Calculated properties

With LAK on r2SCAN geometries, we obtain for a Ga atom (neighbours O at 1.84, 1.84 and 1.86 Å; H at 1.63 Å; nearest metal In at 3.04 Å; 1.63 Å from the defect) at an O vacancy holding two H (charge 0; as two H on metals; the missing O was bonded to 2 In, 1 Ga and 1 Zn; nearest metals Ga at 1.7 Å, Zn at 2.1 Å, In at 2.5 Å, In at 2.8 Å and Ga at 2.9 Å) in underdense amorphous InGaZnO4 of density 5.53 g/cm³ (remark: such values missed their lab check; a learned potential made the glass) a ⁷¹Ga QCC (C_Q) of -12.6 MHz and an electric field gradient asymmetry parameter of 0.30.